Calculated properties

## hexagonal Cu3GaIn2O6 (P6_3/mcm, no. 193)
r²SCAN+U results
net spin moment: 0.00 μB per atom

## cubic CdTe
r²SCAN+rVV10 results
net spin moment: 0.00 μB per atom

## tetragonal HNb3Ru2ScTc2 (P4/mmm, no. 123)
r2SCAN results
remark: the magnetic order is undecided
net spin moment: 0.00 μB per atom

## cubic Mg6NiO8 (Fm-3m, no. 225)
r²SCAN+U results
net spin moment: 0.00 μB per atom

## tetragonal BGaP2 (I-42d, no. 122)
r2SCAN results
net spin moment: 0.00 μB per atom

## trigonal Cl2Ni (P-3m1, no. 164)
HSE06+D3 results
net spin moment: 0.00 μB per atom

## rhombohedral Al3BC7Zr6 (R3m, no. 160)
r2SCAN results
net spin moment: 0.00 μB per atom

## Al2PSe (P-3m1)
r²SCAN+rVV10 results
net spin moment: 0.00 μB per atom

## tetragonal Bi2BrClDy2O8Pr2 (P4mm, no. 99)
r2SCAN results
remark: 4f moments left out
net spin moment: 0.00 μB per atom

## trigonal Cs8O4Rb9 (P-3, no. 147)
r²SCAN+rVV10 results
net spin moment: 0.00 μB per atom

## monoclinic O6Sn2Zr (C2/m, no. 12)
r2SCAN results
net spin moment: 0.00 μB per atom

## monoclinic BiIn7Sb2Te6 (C2, no. 5)
HSE06 results
net spin moment: 0.00 μB per atom

## tetragonal Ta3Te2 (I4/mmm, no. 139)
r²SCAN+rVV10 results
net spin moment: 0.00 μB per atom

## orthorhombic Ac3NbO7 (Cmm2, no. 35)
r2SCAN results
net spin moment: 0.00 μB per atom

## tetragonal Co3P (P4/nmm, no. 129)
r2SCAN results
remark: the magnetic order is undecided
net spin moment: 0.49 μB per atom

## orthorhombic As4Li6NiW (I222, no. 23)
r²SCAN+rVV10 results
net spin moment: 0.00 μB per atom

## trigonal Bi2Hf2KNi2Sb (P3m1, no. 156)
r2SCAN results
net spin moment: 0.00 μB per atom

## rhombohedral AlGaN2 (R3m, no. 160)
r2SCAN results
net spin moment: 0.00 μB per atom

## In2SnMoS2 (R-3m)
r²SCAN+rVV10 results
net spin moment: 0.00 μB per atom

## rock-salt CTa (Fm-3m, no. 225)
r²SCAN+rVV10 results
net spin moment: 0.00 μB per atom

## rhombohedral In2N2Sr (R-3m, no. 166)
r2SCAN results
net spin moment: 0.00 μB per atom

## orthorhombic Ba2HfTe4 (Pbam, no. 55)
r²SCAN+rVV10 results
net spin moment: 0.00 μB per atom

## trigonal CaCdS2 (P3m1, no. 156)
r2SCAN results
net spin moment: 0.00 μB per atom

## tetragonal MgN4ScZr2 (I-4m2, no. 119)
r2SCAN results
net spin moment: 0.00 μB per atom

## Ca2CdO2Cl2 (C2/m)
HSE06 results
net spin moment: 0.00 μB per atom

## tetragonal Nb4NiZr4 (I4/mmm, no. 139)
r2SCAN results
net spin moment: 0.00 μB per atom

## Y2(CN2)3 (C2/m)
r2SCAN results
net spin moment: 0.00 μB per atom

## LiFe2CrRh2O8 (P43212)
r²SCAN+U results
net spin moment: 0.50 μB per atom

## rhombohedral BrCu3K2S2 (R-3m, no. 166)
r²SCAN+rVV10 results
net spin moment: 0.00 μB per atom

## orthorhombic As4Cs2Sb3Tl (P2_12_12_1, no. 19)
r²SCAN+rVV10 results
net spin moment: 0.00 μB per atom

## monoclinic Ag2Cs2GaRbS4 (P2_1/c, no. 14)
r²SCAN+rVV10 results
net spin moment: 0.00 μB per atom

## trigonal Nb2Ti (P-3m1, no. 164)
r2SCAN results
net spin moment: 0.00 μB per atom